silanol-terminated SiO2(101) in the α-cristobalite structure, α_OH = 4.9 OH/nm² (single silanols only), reaction O-V(NEtMe)3* → O-VH(NEtMe)2* + MeN=CHMe (β-hydride elimination; following O-H* + V(NEtMe)4 → O-V(NEtMe)3* + HNEtMe; the grafted V is bonded to one O of the surface), A = 1.63 nm² per surface cell by transition-state theory on rev-vdW-DF2//r2SCAN+rVV10 (remark: not checked against measurements; the products lie above the transition state) -> log10 of the rate constant of crossing the barrier in s⁻¹ (100 °C) -9.0, log10 of the rate constant of crossing the barrier in s⁻¹ (200 °C) -4.5, log10 of the rate constant of crossing the barrier in s⁻¹ (300 °C) -1.5, log10 of the rate constant of crossing the barrier in s⁻¹ (400 °C) 0.6